When a crystal of CuAlO₂ with magnesium doping of 10^20.6 per cm³, thermally annealed at 600 °C following 1070 °C growth at anion share 0.7 and copper share 1 under hydrogen at 10^0 bar is calculated with HSE06 defect energies in mass-action equilibrium (remark: hydrogen from H2 or its compound with the anion, whichever gives it the lower chemical potential; in holes, at the solubility limit), the log₁₀(doping limit/cm⁻³) is 17.87.

We ran r2SCAN on PtIrSi₃ (Pnma, #62) and found that its magnetic moment per atom is 0.00 μB per atom.